Crystal; System; Theory; Remark; Result
Si(111) terminated with one H per outermost Si atom; etch step (*Si)3SiH + HF(g) + H2O(g) → (*Si)2SiHF + *SiH + H2O(g) (HF breaking the Si-Si back bond, with H2O as the proton's relay), 1.15 nm² cell; r2SCAN+rVV10; -; "Si-F separation at the saddle point (bond formed in the reaction) 1.78 Å; O-H separation at the saddle point (bond formed in the reaction) 0.99 Å; Si-H separation at the saddle point (bond formed in the reaction) 1.84 Å; interatomic F-H distance in the activated complex (bond cleaved by the reaction) 1.66 Å; interatomic O-H distance in the activated complex (bond cleaved by the reaction) 1.35 Å; Si-Si distance at the transition state, a bond that the reaction breaks 2.58 Å"
α-cristobalite SiO2(101) with 4.9 ≡Si-OH per nm² (one OH per surface Si bearing it); etch step (*O)3Si(OH) + HF(g) → (*O)3SiF + H2O(g) (HF replacing OH), 1.63 nm² cell; r2SCAN+rVV10; -; "Si-F separation at the saddle point (bond formed in the reaction) 1.99 Å; O-H separation at the saddle point (bond formed in the reaction) 1.13 Å; interatomic F-H distance in the activated complex (bond cleaved by the reaction) 1.23 Å; interatomic Si-O distance in the activated complex (bond cleaved by the reaction) 1.73 Å; lower bound on the imaginary frequency of the transition state 746 cm⁻¹"
a-Si3N4 surface at coverages of 4.3 nm⁻² for NH2 and 4.3 nm⁻² for NH; etch step (*N)3Si(NH2) + HF(g) → (*N)2SiF(NH2) + *NH (HF breaking the Si-N back bond, with a neighbouring group of the surface as the proton's relay), at the Si that starts bonded to N at 1.72, N at 1.75, N at 1.77 and N at 1.77 Å, whose 1.77 Å bond breaks, 1.16 nm² cell; r2SCAN+rVV10; "one patch of a glass that a learned potential made; one site of one small amorphous model; the saddle covers only a later part of the step; the surface is metastable, as it has a lower form"; "Si-F distance at the transition state (a bond that the reaction forms) 1.61 Å; N-H distance at the transition state (a bond that the reaction forms, shorter of two) 1.02 Å; N-H distance at the transition state (a bond that the reaction forms, longer of two) 1.43 Å; fluorine–hydrogen separation in the transition state for the bond that breaks 3.85 Å; nitrogen–hydrogen separation in the transition state for the bond that breaks 1.27 Å; silicon–nitrogen separation in the transition state for the bond that breaks 2.92 Å"